Q: What does r2SCAN give for an O atom (bonded to 2 In, 1 Ga and 1 Zn; 3.38 Å from the defect) at an O vacancy (charge +2; the missing O was bonded to 1 In, 1 Ga and 1 Zn; nearest metals Ga at 2.4 Å, In at 2.5 Å, Zn at 2.6 Å, Ga at 2.8 Å and Zn at 3.3 Å) in low-density a-InGaZnO4 (ρ = 5.24 g/cm³) (remark: not checked against measurements; a learned potential made the glass; without the cell's charged background, about 0.2 eV higher per unit of positive charge; with the core hole its sign may differ)?
A: The initial-state O 1s binding-energy shift (relative to its element's mean in the defect-free film) is 0.16 eV and the initial-state O 1s binding-energy shift (relative to the same atom without the defect) is 0.20 eV.